{"formula": "Cr1 O5 P1", "sg": "No. 62", "xc": "r²SCAN", "bulk modulus B [GPa]": 40}
{"formula": "PbMg2SnO6", "sg": "R3", "xc": "HSE06", "ΔEf [eV/atom]": -1.8}